{"formula": "CS14", "sg": "R-3m, rhombohedral", "xc": "r²SCAN+rVV10", "hole effective mass in the ab plane [m0]": 2.8, "c-axis hole mass mh,c [m0]": 3.6}
{"formula": "AlOF", "sg": "P21/c", "xc": "r²SCAN shifted to the HSE06 gap", "refractive index extrapolated to infinite wavelength": 1.51, "high-frequency dielectric constant": 2.29, "index of refraction at 589 nm": 1.52, "optical birefringence (λ → ∞)": 0.019, "birefringence value (Δn) at λ = 589 nm": 0.020, "Abbe value": 93}